Pb2ZrTiO6 (space group R3m) by SevenNet-l3i5+D3(BJ) (machine-learned potential) -> V/N 13.7 A^3/atom